compound; space group; theory; ΔE_mix vs. P63/mmc SrAuP and P63/mmc CaAuP [meV/atom]
SrCa3Au4P4 (strontium calcium gold phosphide); C2/m, #12; r2SCAN+SOC; 5.031